First-principles data

beta-silicon nitride (space group P6₃/m), (0001)-oriented surface, 7.3 Å film; HSE06@PBE; computed VBM–CBM gap: 3.27 eV; vs experimental value: bulk Si3N4 (amorphous): band gap = 5.0 eV (stoichiometric)
HfTeH₂ (space group P4/mmm); HSE06; computed VBM–CBM gap: 0.00 eV